{"formula": "Hf4IrPd", "sg": "P4/mcc", "xc": "r2SCAN", "density of states within about 0.4 eV of the Fermi level [states/eV per atom]": 1.012}
{"formula": "Nb2C", "sg": "P-3m1", "case": "niobium-site hafnium (Hf(Nb)), 1 in 18", "xc": "r2SCAN", "density of states within about 0.4 eV of the Fermi level [states/eV per atom]": 0.442}
{"formula": "Fe2Co", "sg": "P-6m2", "case": "cobalt-site palladium (Pd(Co)), 1 in 18", "xc": "PBEsol", "remark": "doubtful", "density of states within about 0.4 eV of the Fermi level [states/eV per atom]": 1.463, "spin polarisation near the Fermi level [%]": 5.64, "net spin moment of the cell [μB]": 7.67, "largest spin moment on one atom [μB]": 1.604}
{"formula": "TiNb2Ru3", "sg": "P4/mmm", "case": "Ta substituting for Ti, 1 in 4", "xc": "HSE06", "density of states within about 0.4 eV of the Fermi level [states/eV per atom]": 0.741}
{"formula": "Cr4VTe8", "sg": "P-3m1", "case": "tellurium-site selenium (Se(Te)) (3-fold site), 1 in 16", "xc": "HSE06", "density of states within about 0.4 eV of the Fermi level [states/eV per atom]": 0.267, "spin polarisation near the Fermi level [%]": 40.88, "net spin moment of the cell [μB]": 27.17, "largest spin moment on one atom [μB]": 3.563}
{"formula": "W3MoSi2C6", "sg": "P3m1", "case": "neutral tungsten vacancy (V(W)) (site 2 of 3), 48-atom cell", "xc": "r2SCAN+SOC", "density of states within about 0.4 eV of the Fermi level [states/eV per atom]": 0.388}
{"formula": "Zr2AlFe7Au2", "sg": "P21", "case": "middle pair", "xc": "HISS", "remark": "doubtful: the cells may be in different spin or electronic states, so their differences needn't come from the stated change", "density of states within about 0.4 eV of the Fermi level [states/eV per atom]": 0.295, "spin polarisation near the Fermi level [%]": -5.06, "net spin moment of the cell [μB]": 38.04, "largest spin moment on one atom [μB]": 3.155}
{"formula": "W2TiMoSi4", "sg": "Pmm2", "case": "In substituting for Si (next to 4 Mo, 6 Si and 2 W), 1 in 16", "xc": "HSEsol", "density of states within about 0.4 eV of the Fermi level [states/eV per atom]": 0.354}
{"formula": "Ca2Cu2AsSb", "sg": "P-6m2", "case": "neutral hydrogen interstitial defect (H(i)), 24-atom cell", "xc": "r2SCAN+SOC", "remark": "doubtful: the average over energy may be far from the value at the Fermi level itself, and can even change the other way", "density of states within about 0.4 eV of the Fermi level [states/eV per atom]": 0.139}
{"formula": "La3Pt4Ga4", "sg": "Immm", "xc": "HSE06", "density of states within about 0.4 eV of the Fermi level [states/eV per atom]": 0.548}
{"formula": "CaMgY2", "sg": "P4mm", "xc": "SG4", "density of states within about 0.4 eV of the Fermi level [states/eV per atom]": 1.290}
{"formula": "Hf5ZrFe2", "sg": "Cm", "xc": "r2SCAN", "remark": "doubtful: the cells may differ in a second way, such as a distortion that only some of them made, so their differences needn't come from the stated change", "density of states within about 0.4 eV of the Fermi level [states/eV per atom]": 0.996, "energy of mixing from Zr3Fe and Hf3Fe in the Cmcm structure [meV/atom]": -2.445}
{"formula": "Ba4ScPb3O12", "sg": "Im-3m", "xc": "PBEsol", "density of states within about 0.4 eV of the Fermi level [states/eV per atom]": 0.648}
{"formula": "WInO4", "sg": "Cmmm", "xc": "HSE06", "density of states within about 0.4 eV of the Fermi level [states/eV per atom]": 0.110}
{"formula": "LaCu4Ga6", "sg": "P-6m2", "case": "neutral gallium vacancy (V(Ga)) (12-fold site), 33-atom cell", "xc": "optB88-vdW", "density of states within about 0.4 eV of the Fermi level [states/eV per atom]": 0.309}
{"formula": "PtTa2Te6", "sg": "C2/m", "xc": "r2SCAN+rVV10", "density of states within about 0.4 eV of the Fermi level [states/eV per atom]": 0.250}